Calculated properties

When TiNbBi (P4/nmm, No. 129) is calculated with HSE, the calculated Eg is 0.00 eV. When Cu2GeTeSe2 (Cmc21, No. 36) is calculated with rSCAN, the calculated Eg is 0.18 eV. We ran HSE on LiPdCu6 (P4/mmm, No. 123) (1/1 superlattice) and found that its calculated Eg is 0.00 eV. When VMoGe4 (Cmmm, No. 65) (1/1 superlattice) is calculated with HSE, the calculated Eg is 0.00 eV. We ran r²SCAN on TaMoRh2 (P4/mmm) (4 + 4 superlattice) and found that its calculated Eg is 0.00 eV. We ran DSH on Sr2OTe (P4/nmm) and found that its calculated Eg is 3.41 eV. When zincblende CdSe (F-43m, No. 216) is calculated with HSE, the calculated Eg is 1.51 eV. In experiments on CdSe (F-43m), the band gap is 1.67 eV (zincblende). When HfSnPb (Amm2) (1 + 1 superlattice) is calculated with r²SCAN, the calculated Eg is 0.00 eV.